Calculated properties

Task: estimate the r2SCAN+D3(BJ) result for a neutral Hf vacancy (V(Hf)) (site 5 of 5) in HfSSe (No. 156) (supercell of 45 atoms).
Answer: mean outward shift of the defect site's first shell of neighbours -0.217 Å and largest shift of a host atom 0.871 Å

Q: What does r2SCAN meta-GGA give for a neutral Te vacancy in KAcSeTe (R3m) (28-atom cell)?
A: The mean outward shift of the defect site's first shell of neighbours is -0.047 Å and the largest shift of a host atom is 0.104 Å.

Q: What does r2SCAN meta-GGA give for a neutral As vacancy (V(As)) (site 3 of 3) in Al7P2As3Sb2 (No. 160) (supercell of 56 atoms)?
A: The mean outward shift of the defect site's first shell of neighbours is -0.184 Å and the largest shift of a host atom is 0.457 Å.

Task: estimate the r2SCAN meta-GGA result for a neutral Cd vacancy (V(Cd)) (site 2 of 3) in ordered Mg0.25Cd0.375Zn0.375S (No. 6) (supercell of 32 atoms).
Answer: mean outward shift of the defect site's first shell of neighbours -0.130 Å and largest shift of a host atom 0.176 Å

Q: What does r2SCAN meta-GGA give for a neutral Sn vacancy (V(Sn)) (4-fold site) in Ba2ScPd4Sn3 (No. 115) (supercell of 30 atoms)?
A: The mean outward shift of the defect site's first shell of neighbours is 0.059 Å and the largest shift of a host atom is 0.060 Å.

Q: What does r2SCAN meta-GGA give for neutral Se on the Pb site (Se(Pb)) (next to 4 Se and 2 Te) in ordered PbSe0.75Te0.25 (No. 65) (supercell of 32 atoms)?
A: The mean outward shift of the defect site's first shell of neighbours is 0.039 Å and the largest shift of a host atom is 0.300 Å.

Task: estimate the DFT (PBEsol) result for a neutral Sn vacancy (V(Sn)) (12-fold site) in Sr3In8Sn3 (No. 12) (supercell of 28 atoms).
Answer: mean outward shift of the defect site's first shell of neighbours -0.045 Å and largest shift of a host atom 0.125 Å

Task: estimate the r2SCAN meta-GGA result for a neutral As-on-N antisite in In4NP2As (Pm) (32-atom cell).
Answer: mean outward shift of the defect site's first shell of neighbours 0.351 Å and largest shift of a host atom 0.396 Å

Task: estimate the r2SCAN meta-GGA result for neutral Nb on the Ti site (Nb(Ti)) in TiTa2Nb5 (No. 139) (supercell of 32 atoms).
Answer: mean outward shift of the defect site's first shell of neighbours -0.014 Å and largest shift of a host atom 0.046 Å

Q: What does r2SCAN meta-GGA give for a neutral Mo vacancy (V(Mo)) in NbMoSi (No. 62) (supercell of 24 atoms)?
A: The mean outward shift of the defect site's first shell of neighbours is -0.062 Å and the largest shift of a host atom is 0.234 Å.

Task: estimate the rVV10 result for neutral Sb on the In site (Sb(In)) in InSb3S6 (No. 36) (supercell of 40 atoms).
Answer: mean outward shift of the defect site's first shell of neighbours 0.056 Å and largest shift of a host atom 0.644 Å

Task: estimate the r2SCAN meta-GGA result for a neutral S vacancy (site 2 of 3) in WSn3S4Se4 (Cm) (24-atom cell) (remark: doubtful: the result may have an error that comes from the set-up or the analysis).
Answer: mean outward shift of the defect site's first shell of neighbours 0.685 Å

Task: estimate the r2SCAN meta-GGA result for a neutral Ta vacancy (site 4 of 4) in Ta7VC8 (P-1) (32-atom cell).
Answer: mean outward shift of the defect site's first shell of neighbours 0.034 Å and largest shift of a host atom 0.179 Å

Q: What does r2SCAN meta-GGA give for a neutral Zn vacancy (V(Zn)) (site 3 of 3) in ScZn3InO6 (No. 160) (supercell of 33 atoms) (remark: doubtful: the cell, or its vacuum, may be too small for this result)?
A: The mean outward shift of the defect site's first shell of neighbours is 1.180 Å and the largest shift of a host atom is 1.503 Å.

Task: estimate the r2SCAN meta-GGA result for a neutral Sn vacancy (V(Sn)) in ordered CdSnAs1.5Sb0.5 (No. 5) (supercell of 32 atoms).
Answer: mean outward shift of the defect site's first shell of neighbours -0.678 Å and largest shift of a host atom 2.402 Å

Q: What does r2SCAN meta-GGA give for neutral Se on the Hg site (Se(Hg)) in ordered Cd0.75Hg0.25Se0.5Te0.5 (No. 38) (supercell of 32 atoms)?
A: The mean outward shift of the defect site's first shell of neighbours is 0.033 Å and the largest shift of a host atom is 0.322 Å.

Task: estimate the r2SCAN meta-GGA result for neutral Ag on the Zr site (Ag(Zr)) in ZrPd5Ag2 (No. 139) (supercell of 32 atoms).
Answer: mean outward shift of the defect site's first shell of neighbours 0.014 Å and largest shift of a host atom 0.024 Å

Q: What does r2SCAN meta-GGA give for a neutral F vacancy (2-fold site) in Ag2AuGaF6 (C2/m) (30-atom cell)?
A: The mean outward shift of the defect site's first shell of neighbours is -0.069 Å and the largest shift of a host atom is 0.324 Å.

Task: estimate the r2SCAN meta-GGA result for a neutral Cr vacancy (Vac(Cr)) (site 3 of 3) in V3Cr5 (No. 65) (supercell of 32 atoms).
Answer: mean outward shift of the defect site's first shell of neighbours -0.051 Å and largest shift of a host atom 0.091 Å

Q: What does DFT (PBEsol) give for a neutral N vacancy (V(N)) in CrTi3C3N (No. 8) (supercell of 32 atoms)?
A: The mean outward shift of the defect site's first shell of neighbours is 0.086 Å and the largest shift of a host atom is 0.204 Å.

Task: estimate the r2SCAN meta-GGA result for neutral Ni on the Ga site (Ni(Ga)) in La2Ni3Ga2 (No. 11) (supercell of 28 atoms).
Answer: mean outward shift of the defect site's first shell of neighbours 0.074 Å and largest shift of a host atom 0.373 Å

Q: What does r2SCAN meta-GGA give for a neutral N vacancy (V(N)) in GaAlNP (No. 156) (supercell of 36 atoms)?
A: The mean outward shift of the defect site's first shell of neighbours is 0.032 Å and the largest shift of a host atom is 0.435 Å.

Task: estimate the HSE06 hybrid DFT result for a neutral Si-on-Ge antisite in Zn2GeSiN4 (I-42m) (40-atom cell).
Answer: mean outward shift of the defect site's first shell of neighbours -0.100 Å and largest shift of a host atom 0.100 Å

Task: estimate the r2SCAN meta-GGA result for a neutral Pt vacancy (V(Pt)) in RuPt4 (No. 87) (supercell of 30 atoms).
Answer: mean outward shift of the defect site's first shell of neighbours -0.060 Å and largest shift of a host atom 0.115 Å